{"formula": "otherwise clean Si(001)-2×1 with its in-plane lattice constant strained by −1.5%", "case": "reaction SiH3* → SiH2* + H* (decomposition of an adsorbed fragment; the group's H moves to a surface Si atom that is three or more bonds from its site, and its Si atom bonds to a surface Si atom that is two bonds from its site) at the two atoms of one dimer (Si-SiH3 and Si-H), cell cross-section 2.29 nm² parallel to the surface", "xc": "rev-vdW-DF2//r2SCAN+rVV10", "remark": "r2SCAN+rVV10 missed its lab check on barriers; a bare dimer is flat rather than buckled in some state; a spin crossing wasn't calculated; its electronic state is in doubt", "activation barrier [eV]": 1.27, "reverse barrier [eV]": 1.60}